Calculated properties

Pt<sub>2</sub>Sc (Pnma, No. 62) was studied in r2SCAN, where its shortest Sc–Pt distance equals 2.73 Å.

AsFLaRu (P4/nmm, No. 129) was studied in r2SCAN, where its shortest Ru–As distance equals 2.44 Å and its shortest La–F distance equals 2.60 Å.

Within r2SCAN, Co<sub>2</sub>CuLa<sub>2</sub> (Immm, No. 71) is found to have a shortest Co–Co distance of 2.40 Å, a shortest Co–Cu distance of 2.58 Å and a shortest La–Cu distance of 2.96 Å.

Mn<sub>3</sub>Ta<sub>2</sub>V (P4/mmm, No. 123) was studied in r2SCAN, where its shortest V–Mn distance equals 2.53 Å and its shortest Ta–Mn distance equals 2.61 Å.

Within r2SCAN+rVV10, In<sub>3</sub>K<sub>3</sub>S<sub>8</sub>Sn (R-3m, No. 166) is found to have a shortest Sn–S distance of 2.59 Å, a shortest In–S distance of 2.63 Å and a shortest K–S distance of 3.15 Å.

Ba<sub>8</sub>In<sub>2</sub>Pt (C2/m, No. 12) was studied in r2SCAN, where its shortest Ba–Pt distance equals 3.18 Å and its shortest Ba–In distance equals 3.60 Å.

Within r2SCAN, Au<sub>3</sub>Zn<sub>3</sub>Zr<sub>2</sub> (R3m, No. 160) is found to have a shortest Au–Zn distance of 2.75 Å, a shortest Zr–Au distance of 2.76 Å and a shortest Zn–Zn distance of 2.81 Å.

Within r2SCAN+rVV10, NpRbS<sub>2</sub> (P6<sub>3</sub>/mmc, No. 194) is found to have a shortest Np–S distance of 2.84 Å and a shortest Rb–S distance of 3.33 Å.

AuCNb<sub>2</sub> (P6<sub>3</sub>/mmc, No. 194) was studied in r2SCAN, where its shortest Nb–C distance equals 2.18 Å and its shortest Nb–Au distance equals 2.91 Å.

Within r2SCAN, Sc5MgPd4 (P4/mmm) is found to have a shortest Sc–Pd distance of 2.80 Å and a shortest Sc–Mg distance of 3.20 Å.

Within r2SCAN, CoRu<sub>2</sub>V (P4/mmm, No. 123) is found to have a shortest Co–Ru distance of 2.60 Å and a shortest V–Ru distance of 2.60 Å.

Ba<sub>3</sub>C<sub>3</sub>N<sub>3</sub>Ru (P6<sub>3</sub>/m, No. 176) was studied in r2SCAN, where its shortest C–N distance equals 1.23 Å, its shortest Ru–C distance equals 1.90 Å and its shortest Ba–N distance equals 2.74 Å.